When Cs3TaS2Se2 [Fmm2] (+2% biaxial strain in the (001) plane, other dimensions held) is calculated with r²SCAN, the elastic strain energy is 3.668 meV per atom and the avg. in-plane stress (+ = tension) is 0.704 GPa.